First-principles data

Calculations on IrS4 (space group P2_1/c, monoclinic) (T/K = 600) with r²SCAN+rVV10 yield a median group speed of heat-carrying modes in the direction of poorest heat conduction of 1.3 km/s and a median lifetime of the phonons responsible for heat conduction along the hardest heat-flow direction of 38 ps.